DFT results

Crystal  Space group  Case  Theory  Remark  Result
(101̄0)-oriented Sm₆Ge₃Se₁₄ surface  P3  -  band alignment in G0W0 (on r2SCAN's bands)  4f levels left out  G0W0 ionization potential of the most stable surface 5.58 eV; electron affinity from one-shot GW 3.64 eV
(011̄5)-oriented Ba₃Ge₂H₂O₆ surface  R3̄m  -  band alignment in G0W0 (on r2SCAN's bands)  the crystal distorts in a learned potential  G0W0 ionization potential of the most stable surface 7.07 eV; E_vac − E_CBM (G0W0, most stable face) 0.47 eV
(001)-oriented Sr₄ScAlO₆Cl₂ surface  Pmma  -  band alignment in G0W0 (on r2SCAN's bands)  -  G0W0 ionization potential of the most stable surface 7.43 eV; E_vac − E_CBM (G0W0, most stable face) 1.08 eV
barium hafnium oxide Ba₂HfO₄  I4/mmm  (001) face  band alignment in G0W0 (on r2SCAN's bands)  -  G0W0 ionization potential of the most stable surface 5.10 eV; electron affinity from one-shot GW -0.23 eV
(101̄4)-oriented ordered Ba₀.₅Sr₀.₅O surface  R3̄m  -  band alignment in G0W0 (on r2SCAN's bands)  -  G0W0 ionization potential of the most stable surface 4.85 eV; electron affinity from one-shot GW 0.25 eV
MgSc2O4  Fd-3m  (100) surface  G₀W₀@r2SCAN, with the vacuum from r2SCAN  -  G0W0 ionization potential of the most stable surface 7.37 eV; E_vac − E_CBM (G0W0, most stable face) 0.57 eV
(100)-oriented SrTeO₃ surface  P2₁/c  -  band alignment in G0W0 (on r2SCAN's bands)  -  G0W0 ionization potential of the most stable surface 7.03 eV; E_vac − E_CBM (G0W0, most stable face) 1.10 eV
bismuth scandium oxide BiScO₄  P1̄  (112̄) face  band alignment in G0W0 (on r2SCAN's bands)  about 1.2 eV less on a face of like energy  G0W0 ionization potential of the most stable surface 8.73 eV; electron affinity from one-shot GW 6.44 eV
Cs3Al2H3F6  P63/m  (10-10) surface  band alignment in G0W0 (on r2SCAN's bands)  -  G0W0 ionization potential of the most stable surface 7.19 eV; E_vac − E_CBM (G0W0, most stable face) -0.02 eV
(101)-oriented RbLaSi₂Te₂O₁₂ surface  C2  -  band alignment in G0W0 (on r2SCAN's bands)  -  G0W0 ionization potential of the most stable surface 9.12 eV; E_vac − E_CBM (G0W0, most stable face) 3.60 eV
(110)-oriented K₄Na₄Tl₃InAl₄F₂₄ surface  P4̄3m  -  band alignment in G0W0 (on r2SCAN's bands)  about 1.4 eV less on a face of like energy  G0W0 ionization potential of the most stable surface 7.64 eV; E_vac − E_CBM (G0W0, most stable face) -0.09 eV
(011̄2)-oriented CaCN₂ surface  R3̄m  -  band alignment in G0W0 (on r2SCAN's bands)  -  G0W0 ionization potential of the most stable surface 6.39 eV; E_vac − E_CBM (G0W0, most stable face) 0.42 eV
Na2Ba3O4  P-3m1  (0001) surface  band alignment in G0W0 (on r2SCAN's bands)  the crystal distorts in a learned potential  G0W0 ionization potential of the most stable surface 3.55 eV; electron affinity from one-shot GW -1.14 eV
(0001)-oriented CsGa(SeO₄)₂ surface  P3̄  -  band alignment in G0W0 (on r2SCAN's bands)  -  G0W0 ionization potential of the most stable surface 7.71 eV; E_vac − E_CBM (G0W0, most stable face) 1.06 eV
(101̄)-oriented Sr₆TiSi₅O₁₈ surface  C2  -  band alignment in G0W0 (on r2SCAN's bands)  -  G0W0 ionization potential of the most stable surface 9.07 eV; E_vac − E_CBM (G0W0, most stable face) 1.46 eV
Hg₂(S₂)(SO₄)  P2₁/m  (101̄) face  band alignment in G0W0 (on r2SCAN's bands)  the crystal distorts in a learned potential  G0W0 ionization potential of the most stable surface 8.34 eV; electron affinity from one-shot GW 4.69 eV
barium zinc oxide BaZn₃O₄  P3₁21  (112̄2) face  band alignment in G0W0 (on r2SCAN's bands)  from the mean of two faces 1.0 eV apart  G0W0 ionization potential of the most stable surface 6.32 eV; electron affinity from one-shot GW 2.82 eV
cesium magnesium scandium sulfide CsMgScS₃  Cmcm  (010) face  band alignment in G0W0 (on r2SCAN's bands)  -  G0W0 ionization potential of the most stable surface 4.49 eV; electron affinity from one-shot GW 0.36 eV
radium zinc oxide RaZn₃O₄  P2/c  (111) face  band alignment in G0W0 (on r2SCAN's bands)  -  G0W0 ionization potential of the most stable surface 6.10 eV; electron affinity from one-shot GW 2.55 eV
Cs2Pt(TeO3)Cl2  P-1  (001) surface  band alignment in G0W0 (on r2SCAN's bands)  -  G0W0 ionization potential of the most stable surface 6.03 eV; electron affinity from one-shot GW 2.10 eV
(110)-oriented Cs₆HfTeF₈ surface  Fm3̄m  -  band alignment in G0W0 (on r2SCAN's bands)  about 1.5 eV more on a face of like energy; the crystal distorts in a learned potential  G0W0 ionization potential of the most stable surface 3.31 eV; electron affinity from one-shot GW -0.99 eV
ScAl7N8  Cm  (001) surface  band alignment in G0W0 (on r2SCAN's bands)  from the mean of two faces 1.8 eV apart; about 0.4 eV more on a face of like energy  G0W0 ionization potential of the most stable surface 6.82 eV; electron affinity from one-shot GW 0.84 eV
chromium tin oxide CrSn₄O₁₁  P1̄  (001) face  band alignment in G0W0 (on r2SCAN's bands)  -  G0W0 ionization potential of the most stable surface 9.71 eV; electron affinity from one-shot GW 5.85 eV
(110)-oriented Rb₃HTe surface  Pm3̄m  -  band alignment in G0W0 (on r2SCAN's bands)  -  G0W0 ionization potential of the most stable surface 3.77 eV; electron affinity from one-shot GW -0.95 eV
sodium barium strontium oxide Na₄BaSrO₄  P3̄m1  (0001) face  G₀W₀@r2SCAN, with the vacuum from r2SCAN  -  G0W0 ionization potential of the most stable surface 4.16 eV; electron affinity from one-shot GW -0.86 eV
(112)-oriented tetragonal BaCN₂ surface  -  -  band alignment in G0W0 (on r2SCAN's bands)  -  G0W0 ionization potential of the most stable surface 5.32 eV; electron affinity from one-shot GW 0.63 eV
zinc beryllium telluride Zn₃BeTe₄  P4̄3m  (110) face  band alignment in G0W0 (on r2SCAN's bands)  -  G0W0 ionization potential of the most stable surface 6.30 eV; electron affinity from one-shot GW 3.14 eV
lanthanum yttrium oxide La₄Y₂O₉  C2/m  (201̄) face  G₀W₀@r2SCAN, with the vacuum from r2SCAN  about 0.5 eV less on a face of like energy  G0W0 ionization potential of the most stable surface 6.91 eV
rubidium lithium scandium oxide RbLi₂Sc₃O₆  P3̄m1  (0001) face  band alignment in G0W0 (on r2SCAN's bands)  -  G0W0 ionization potential of the most stable surface 2.39 eV; electron affinity from one-shot GW -3.57 eV
Ba3AlHO4  I4/mcm  (112) surface  band alignment in G0W0 (on r2SCAN's bands)  about 2.1 eV more on a face of like energy  G0W0 ionization potential of the most stable surface 4.11 eV; electron affinity from one-shot GW -1.77 eV
potassium barium oxide K₂Ba₂O₃  R3̄m  (0001) face  band alignment in G0W0 (on r2SCAN's bands)  -  G0W0 ionization potential of the most stable surface 2.51 eV; electron affinity from one-shot GW -1.76 eV
(100)-oriented monoclinic SrAl₂O₄ surface  -  -  band alignment in G0W0 (on r2SCAN's bands)  from the mean of two faces 1.4 eV apart; about 0.6 eV more on a face of like energy  G0W0 ionization potential of the most stable surface 8.48 eV; E_vac − E_CBM (G0W0, most stable face) 1.08 eV